With optB88-vdW//rev-vdW-DF2, we obtain for CHC/TiN(100) with mixed N/Ti termination (remark: the same calculation in rev-vdW-DF2 missed its lab check) a formation energy (reference species: CH<sub>4</sub>(g), H<sub>2</sub>(g)) of 3.88 eV.